r²SCAN predicts that Si4GeCSn2 in Cm has a minimum first-shell distance around C of 1.932 Å and a longest C bond length in the first coordination shell of 1.963 Å.
GGA-PBE predicts that V3Hf2Ta3C8 in Pm has a minimum first-shell distance around C of 2.046 Å and a longest C bond length in the first coordination shell of 2.329 Å.
GGA-PBE predicts that HfTaMoC3 in C2/c has a minimum first-shell distance around C of 2.203 Å and a longest C bond length in the first coordination shell of 2.285 Å.
GGA-PBEsol predicts that ordered Sn0.5Si4.5C in Cm has a minimum first-shell distance around C of 1.911 Å and a longest C bond length in the first coordination shell of 2.182 Å.
GGA-PBEsol predicts that Ge7C in C2/m has a minimum first-shell distance around C of 2.041 Å and a longest C bond length in the first coordination shell of 2.089 Å.
GGA-PBE predicts that Ni2TeCS2 in P2_1 (biaxial ε∥ = +1%, (001) plane) (remark: doubtful) has a minimum first-shell distance around C of 1.706 Å.
LDA gives Ge5Si6C5 in Cm a minimum first-shell distance around C of 1.857 Å and a longest C bond length in the first coordination shell of 2.048 Å.
r²SCAN gives HfZr2MoC2N2 in Cm a minimum first-shell distance around C of 2.206 Å and a longest C bond length in the first coordination shell of 2.444 Å.
GGA-PBE gives Nb4CN3 in Pm a minimum first-shell distance around C of 2.178 Å and a longest C bond length in the first coordination shell of 2.549 Å.
r²SCAN gives ZrAl5C6 in C2/m a minimum first-shell distance around C of 2.085 Å and a longest C bond length in the first coordination shell of 2.247 Å.
GGA-PBE predicts that Hf2CN in C2 has a minimum first-shell distance around C of 2.280 Å and a longest C bond length in the first coordination shell of 2.303 Å.
r²SCAN predicts that TaNb2W3C5 in Cm has a minimum first-shell distance around C of 2.061 Å and a longest C bond length in the first coordination shell of 2.267 Å.
GGA-PBE gives Hf4Ti2C3N3 in Pm a minimum first-shell distance around C of 2.148 Å and a longest C bond length in the first coordination shell of 2.297 Å.
r²SCAN predicts that Nb3WC2 in Cm has a minimum first-shell distance around C of 2.138 Å and a longest C bond length in the first coordination shell of 2.204 Å.
GGA-PBE gives Ti2NbTa2C5 in C2/m a minimum first-shell distance around C of 2.166 Å and a longest C bond length in the first coordination shell of 2.272 Å.